Calculated properties

r²SCAN run on amorphous indium gallium zinc oxide with an atomic ratio of In:Ga:Zn = 3:1:2, O atom (bonded to 3 In and 1 Zn; 3.63 Å from the defect) at interstitial H (charge +1; as a hydroxyl; nearest metals Zn at 2.5 Å, In at 2.5 Å, In at 2.8 Å, In at 2.9 Å and Ga at 2.9 Å) (remark: such values missed their lab check; a learned potential made the glass) finished: ¹⁷O quadrupolar coupling constant C_Q = -1.49 MHz, electric-field-gradient (EFG) asymmetry η = 0.85
HSE06 ΔSCF on r2SCAN geometries run on amorphous In-Zn oxide (In:Zn = 5:1), O atom (of a hydroxyl; neighbours Zn at 2.25 Å (which has 4 O), In at 2.25 Å (4 O), In at 2.40 Å (6 O); H at 0.973 Å; 0.97 Å from the defect) at interstitial H (charge -1; as a hydroxyl; nearest metals Zn at 2.5 Å, Zn at 2.7 Å, In at 2.8 Å, In at 2.8 Å and In at 2.9 Å) (remark: a learned potential made the glass; it may ionize in a larger cell; metals trap two of the electrons, and in HSE06 such forms are almost never as stable as charge +1; without the cell's charged background, about 0.2 eV higher per unit of positive charge) finished: O 1s core-level binding energy shift relative to the O average in the defect-free film = 1.33 eV
rev-vdW-DF2 run on hydroxylated alpha-Al2O3 (0001) carrying 15.3 × 10¹⁴ bridging OH/cm², band of the O-H stretch of hydrogen-bonded OH bonded to two Al (the lower in wavenumber of 2 such; one mode per cell) at the reacting site before the step O-H* + O-Hf(OH)3* → (O)2Hf(OH)2* + H2O (earlier: HfCl4 binds at O-H and loses Cl as HCl, then H2O replaces the grafted group's Cl with OH, releasing HCl (three times)), in-plane cell area of 1.4 nm² (remark: such values missed their lab check in r2SCAN+rVV10) finished: harmonic vibrational wavenumber ν̃ = 3430 cm⁻¹
r²SCAN run on near-interface Ga dangling bond (three N neighbours) with an extra F, Si3N4 on GaN(1-100), at a depth of 0.6 Å in the GaN from interface 1 (remark: one site in one model; shallow levels aren't counted; a lower structure may be missing; the passivant also bonds to other atoms; the carrier is trapped on other atoms nearby) finished: charge state with minimum formation energy at the GaN VBM = 1 e, lowest-energy charge state with the Fermi level at the GaN CBM = 0.00 e
optB86b-vdW on r2SCAN geometries run on NbN [P-6m2, hexagonal], Sb diffusion by exchange with a vacancy, N-substitutional, in a pair with V_N, rich limits at Δμ_i = 0 or zero vacancy formation energy, whichever is reached first, without other compounds (remark: the same calculation in r2SCAN missed its lab check; a structure wasn't relaxed in its final electronic state; diffusion in real samples may be far faster) finished: Nb-rich activation energy for diffusion via equilibrium vacancies = 5.43 eV, N-rich activation energy for diffusion via equilibrium vacancies = 8.10 eV
r2SCAN on HSE06 geometries run on 4H-SiC, Al-on-Si substitution next to a Cl-on-C substitution, 4H polytype, charge -1, spin 1/2, on the hexagonal site of C and the quasi-cubic site of Si, about C1 symmetry, nucleus: Si with 4 C at 1.88 to 1.90 Å, 2.65 Å from the atom with the most spin (remark: rough, as it's sensitive to the k-mesh; the isotropic part lacks core polarization) finished: ²⁹Si a_iso = -25.5 MHz, ²⁹Si anisotropic hyperfine parameter b (with A∥ = a + 2b) = -1.04 MHz
HSE run on Si on Al's site near the interface of amorphous Al2O3 on amorphous SiO2, 0.1 Å into the amorphous Al2O3 from interface 2, at a site bonded to 4 O (remark: one site in one model; this method missed its lab check) finished: 27Al isotropic hyperfine interaction at the main spin-bearing atom, charge state 0 = 594.7 MHz
r²SCAN run on amorphous indium gallium zinc oxide with an atomic ratio of In:Ga:Zn = 1:2:1, O atom (bonded to 1 In and 2 Ga; to 3 Ga without the defect; 3.32 Å from the defect) at an O vacancy (charge 0; the missing O was bonded to 1 In and 2 Ga; nearest metals Ga at 1.4 Å, Ga at 1.5 Å, In at 3.3 Å, In at 3.4 Å and Ga at 3.5 Å) (remark: not checked against measurements; a learned potential made the glass; includes a lasting rearrangement of the glass; with the core hole its sign may differ) finished: O 1s XPS binding energy shift (initial-state approximation) referenced to the mean of all O sites in the defect-free film = -0.26 eV, initial-state O 1s core-level binding energy shift relative to the same atom in the defect-free structure = -0.32 eV